First-principles data

formula	symmetry	theory	remark	result
CuAl3PN5	I-42m, #121	r2SCAN+rVV10	-	net magnetization 0.00 μB/atom
ScSbO2S	Pnma	HSE06+D3	-	calculated bandgap energy 2.28 eV
KNaAl2Si2Te2Se6	P1	r2SCAN+rVV10	-	D_calc 3.67 g/cm3; energy relative to competing phases 12 meV/atom; cohesion energy 3.74 eV per atom
Mn2Ga2C	P63/mmc	r²SCAN	the magnetic order is undecided	maximum local moment m_max 2.35 μ_B; J_s 0.85 T; unsigned degree of spin polarisation at E_F 20 %; energy gain of the FM state over the most stable alternative spin configuration 2 meV per magnetic atom